Ni$_{2}$GaBi$_{2}$ (P$\bar{3}$m1), (0001) surface plane, no spin / DFT-r2SCAN / work function 3.93 eV
Y3Si5 (P-62m) / DFT-r2SCAN / energy of formation -0.70 eV/atom